Computed values

Task: estimate the r2SCAN result for an O atom (bonded to 2 Ga and 1 Zn at 1.84 to 1.98 Å) in amorphous phase of InGaZnO4 (3 K/ps quench) (defect-free quenched configuration #3) (remark: such values missed their lab check; a learned potential made the glass).
Answer: quadrupole coupling C_Q of ¹⁷O 4.70 MHz and field-gradient asymmetry η 0.70

Q: What does r2SCAN give for an O atom (bonded to 3 In and 2 Zn; 3.06 Å from the defect) at interstitial H (charge +1; as a hydroxyl; nearest metals Zn at 2.4 Å, Zn at 2.4 Å, Zn at 2.6 Å, Zn at 2.7 Å and Zn at 2.7 Å) in amorphous indium-zinc oxide (1:5 In:Zn) (remark: not checked against measurements; a learned potential made the glass; without the cell's charged background, about 0.2 eV higher per unit of positive charge; with the core hole its sign may differ)?
A: The initial-state O 1s binding-energy shift (relative to its element's mean in the defect-free film) is -0.04 eV and the initial-state O 1s binding-energy shift (relative to the same atom without the defect) is 0.25 eV.

Task: estimate the RPBE on rescaled r²SCAN geometries result for a suspended 1.28 nm diameter [110]-oriented nanowire of TaAs (space group No. 109) (modeled as a periodic Ta18As18 cell of 36 atoms) (remark: this method missed its lab check on elements' work functions; partly reconstructed from the ideal cut).
Answer: work function 4.31 eV

Q: What does ωB97M-V/C-PCM//B3LYP-D4 give for the aqueous cleavage of the Ti-O bond of Ti(OH)3-OTi(OH)3 (a cluster model of TiO2) by H3PO4 (3 further explicit waters, etchant at 1 mol/L, an alternative to the lowest path found, a path on which the metal first binds the new group) (remark: this method missed its lab check; the metal has fewer neighbors than in many solids, so may react far more easily than its film; the metal may hold too few waters; ωB97M-V's barriers on metals are below measured ones; forms with a further bridge, which can be much lower, were left out)?
A: The Gibbs energy barrier at 25 °C (largest rise from the reactants or any minimum reached first) is 57.1 kJ/mol.

Task: estimate the optB88-vdW//r²SCAN+rVV10 result for the reaction MoCl5 → MoCl5* (in which the surface's Si-N bond parts) on non-crystalline Si3N4 with 4.3 surface NH2 and 4.3 surface NH per square nanometer (in-plane cell area 1.16 nm²) (remark: r2SCAN+rVV10 missed its lab check on barriers; its edge-sharing tetrahedra may be unusually reactive; one patch of a glass that a learned potential made; the slab has a lower form).
Answer: transition-state energy (relative to the separated reactants) -1.09 eV

Q: What does LAK + Boltzmann transport with a constant mean free path give for Cu5Sn2S7 (space group C2) (r2SCAN structure, axes b < c < a) (remark: the same calculation in r2SCAN missed its lab check)?
A: The apparent carrier density from the size of the mean Hall coefficient at 295 K is 0.514 ×10²² cm⁻³ and the Hall mobility at 295 K per nm of mean free path is 3.32 cm²/(V s).

Task: estimate the rev-vdW-DF2 result for solid Zr(C5H4SiMe3)(C7H7) (C5H4SiMe3 has SMILES C[Si](C)(C)c1cc[cH-]c1, C7H7 has SMILES C1=CC=C[CH-]C=C1) (molecular crystal, SG P21/c, 4 f.u./primitive cell).
Answer: density 1.505 g/cm³, lattice constant along the unique axis 11.008 Å and lowest optical phonon wavenumber at Γ 22 cm-1

Task: estimate the HSE06-D3//r²SCAN+rVV10 result for SiMe3(NMe2) adsorbed on aminated monoclinic HfO2(001), with 3.8 bridging NH2 and 3.8 bridging OH per nm² (undissociated, 0.95 molecules/nm²) (remark: not checked against measurements; the surface is metastable, as it has a lower form).
Answer: adsorption energy (negative if bound) -0.86 eV

Task: estimate the RPBE//rev-vdW-DF2 result for the Co(CH2CHCH2)(CO)* fragmentation step giving Co(CH2CHCH2)* + CO* on an Co(0001) slab (remark: this method puts whole depositions too far uphill).
Answer: reaction energy (each species adsorbed separately) 0.06 eV

Q: What does r²SCAN-D4/SMD//B3LYP-D4 give for In-Sb bond oxidation in an aqueous medium with Br2 as the oxidizing agent (InSb represented by an InCl2(H2O)-SbH2 cluster) (extra explicit H2O: 3, etchant: 1 mol/L, mechanism: one-step oxidation) (remark: this method missed its lab check; rough, as its top isn't a saddle; B3LYP-D4 and ωB97M-V disagree, so the saddle may be misplaced; the metal has fewer neighbors than in many solids, so may react far more easily than its film; the metal may hold too few waters; ωB97M-V's barriers on metals are below measured ones)?
A: The Gibbs energy barrier at 25 °C (largest rise from the reactants or any minimum reached first) is 13.2 kJ/mol and the log10 of the Eyring rate per bond in s⁻¹ (25 °C, 1 mol/L of etchant) is 10.5.

Q: What does HSE06-D3(BJ)//r²SCAN+rVV10 give for the reaction SiH2(g) → SiH2* (addition to dangling bonds; the Si atom bridges the two sites) at two neighbouring top atoms (bare Si and bare Si) on otherwise H-saturated 4H-SiC(0001) (in-plane supercell area 0.98 nm²) (remark: not checked against measurements; a structure isn't fully relaxed; its electronic state is in doubt)?
A: The reaction energy (from the separated reactants to the product) is -4.60 eV.

Task: estimate the HISS result for Zn on Si's site next to interstitial Li in diamond cubic Si (space group Fd-3m) (net spin 1 μB at charge 0 and 0 μB at charge -1).
Answer: mass-weighted displacement ΔQ between the charge states (0/-1) 1.52 amu^½ Å and largest displacement of an atom between the charge states (0/-1) 0.13 Å

Task: estimate the LAK on r²SCAN geometries result for an H atom (neighbours Ga at 1.69 Å (which has 4 O), Ga at 1.82 Å (4 O); nearest O at 2.65 and 2.68 Å) at an O vacancy holding one H (charge 0; as H on metal; the missing O was bonded to 3 Ga; nearest metals Ga at 1.9 Å, Ga at 1.9 Å, Ga at 2.0 Å, Ga at 3.1 Å and Ga at 3.6 Å) in amorphous indium-gallium oxide (1:5 In:Ga) (remark: a learned potential made the glass; this form is never the stable one in HSE06).
Answer: net s spin on the atom (in its PAW sphere) 0.021 electrons

Task: estimate the B3LYP-D4/C-PCM with no outer waters result for aqueous [YF3(OH)(H2O)2]⁻ (distorted octahedral, singlet).
Answer: O-H bond length of the most positive H 0.970 Å, zero-point energy 161.2 kJ/mol and coordination number of Y 6

Task: estimate the RPBE on r²SCAN+rVV10 geometries result for one Re atom on a free-standing trigonal-prismatic (1H) WS2 monolayer missing one S atom from its upper face (remark: not checked against measurements; from below, a trap on the path costs more to leave).
Answer: barrier to pass through the sheet from where it lands (from above) 4.03 eV and barrier to pass through the sheet from where it lands (from below) 1.82 eV

Q: What does ωB97X-D3(BJ) give for the saddle point for the gas-phase TiF4 + SiHCl3 → Ti(SiCl3)F3 + HF silylation reaction (singlet reaction channel)?
A: The magnitude of the imaginary frequency is 775 cm-1, the Ti-H distance (additional bond between the two reactants) is 1.96 Å, the Ti-H Mayer bond order (additional bond between the two reactants) is 0.17 and the total Hirshfeld charge on the first reactant's atoms is -0.08 e.

Task: estimate the HSE06-D3//r²SCAN+rVV10 result for HfCp2Me2 adsorbed on amorphous SiO2 with 4.1 F per nm² (undissociated, 0.69 molecules/nm²) (remark: not checked against measurements; one small patch, and a learned potential made the glass; the surface is metastable, as it has a lower form).
Answer: adsorption energy (negative if bound) -0.83 eV

Task: estimate the B2GP-PLYP-D3(BJ)//ωB97X-D3(BJ) result for ion-pair production in the gas phase (e + SnF4(AsH3) → AsH3⁺ + SnF4⁻ + e) (remark: not checked against measurements).
Answer: thermochemical threshold energy at 0 K 7.70 eV

Q: What does rev-vdW-DF2 with HSE06 band edges give for a Pd(i) center in romarchite (SnO) (Δμi = 0 for all elements, relative to the elemental phases) (remark: an unsure finite-size correction; a lower state may be missing; not checked against measurements)?
A: The formation energy with Fermi level in mid gap is 1.63 eV and the most stable charge with Fermi level in mid gap is 0.00 e.

Task: estimate the LAK on r²SCAN geometries result for a Zn atom (bonded to 4 O; 2.83 Å from the defect) at an O vacancy (charge 0; the missing O was bonded to 1 In, 1 Ga and 2 Zn; nearest metals In at 1.5 Å, Ga at 1.8 Å, Zn at 1.8 Å, Zn at 2.8 Å and Ga at 3.7 Å) in amorphous In-Ga-Zn-O (In:Ga:Zn = 2:1:1) (remark: such values missed their lab check; a learned potential made the glass).
Answer: quadrupole coupling C_Q of ⁶⁷Zn -22.5 MHz

Q: What does r2SCAN give for S on W's site at the coherent twin boundary on (112) in W (space group Im-3m) (remark: not checked against measurements; the reference site may not be converged; a lower structure may be missing)?
A: The segregation energy (on the site nearest the fault plane, negative if bound) is -0.251 eV and the segregation energy (on the lowest site near the fault, negative if bound) is -0.759 eV.

Task: estimate the r²SCAN ΔSCF on r²SCAN+rVV10 geometries result for an N atom (in C6H6N; bonded to H and C, and to 2 Al of the surface; donating 2 H bonds to O) of the adsorbed product of the step OH* + aniline → NHPh* + H2O on hydroxylated α-Al2O3(0001) slab carrying 15.3 bridging OH groups per square nanometer of surface (surface concentration Γ = 0.73 nm⁻²) (remark: the product may have lower forms).
Answer: core-level N 1s binding energy (from the vacuum level of the adsorbate-free surface, calibrated to one measured line) 401.53 eV

Q: What does r²SCAN ΔSCF on r²SCAN+rVV10 geometries give for a Ga atom (bonded to 3 C, and to 2 Ni of the surface) of intact adsorbed GaMe3 on bare NiSi (010) substrate (Pnma axes, b < a, c) (surface concentration Γ = 0.89 nm⁻²) (remark: not checked against measurements; the thin slab distorts; the surface is metastable, as it has a lower form; at best metastable, as a reacted form is lower)?
A: The core-level Ga 2p3/2 binding-energy shift (relative to Ga bonded to 3 C in gaseous GaMe3, after adding the adsorbate-free surface's work function) is -2.26 eV, the initial-state part of the Ga 2p3/2 shift (relative to Ga bonded to 3 C in gaseous GaMe3, after adding the adsorbate-free surface's work function) is 0.47 eV and the final-state (screening) part of the Ga 2p3/2 shift (relative to Ga bonded to 3 C in gaseous GaMe3, after adding the adsorbate-free surface's work function) is -2.73 eV.

Q: What does PBEsol + non-self-consistent spin-orbit coupling give for a freestanding (111) thin film (t = 0.45 nm) of Pt (space group No. 225) (2 ML, T = 300 K, I ∥ [10-1]) (remark: not checked against measurements)?
A: The ballistic conductance per width is 10.5 G₀/nm, the ballistic conductance per cross-sectional area is 1.80 ×10¹⁵ S/m², the ratio to the bulk's ballistic conductance per area is 1.02 and the ratio to the bulk's conductivity (at the same constant relaxation time) is 0.977.